| Compound | Case | Theory | Remark | Result |
|---|---|---|---|---|
| bare tetragonal SrTiO3(001), SrO-ended | ordered monolayer of the thiol C8H18S (R-SH → RS* + H*, R = octyl, H* on a surface anion) | optB88-vdW on rev-vdW-DF2 geometries | not checked against measurements; a small difference, which magnifies errors; at one density or more, protons moved, so the layer isn't quite the equation's product | differential reaction energy per molecule from 3.30 to 4.95 molecules/nm² (negative = favorable) -1.8 eV |
| theta-TaN(0001) terminated by Ta | ordered monolayer of the thiol C12H26S (R-SH → RS* + ½ H2, R = dodecyl) | r2SCAN+rVV10 on rev-vdW-DF2 geometries | not checked against measurements; the uncoated surface has a lower, rebuilt form; a small difference, which magnifies errors | differential reaction energy per molecule from 3.84 to 4.48 molecules/nm² (negative = favorable) -4.1 eV; differential reaction energy per molecule from 4.48 to 5.38 molecules/nm² (negative = favorable) -1.9 eV |